Simulation summary

Ru (0001), bare, MoCl5 adsorbed on a full inhibitor layer of pyridine (bound by pyridine → pyridine*; 2.5 per nm²), cell footprint 1.57 nm², gas pressure set to 10 Pa / transition-state theory on rev-vdW-DF2//r²SCAN+rVV10 (remark: not checked against measurements; with estimated vibrations) / log10(θ) at adsorption-desorption equilibrium for the intact molecule, 400 °C, reactions ignored: -3.2